CuAgMg4 (100) (I422) (16.2 Å slab) was studied in DFT-HSE06, where its average DOS within approximately ±0.2 eV of the Fermi level equals 0.343 states/eV per atom.
Within DFT-HSE06, the (10-10) surface of FeCoSi (P-62m) (5.1 Å film) (remark: doubtful: it includes the strain energy of another functional's geometry) is found to have a surface formation energy of 2.35 J m⁻².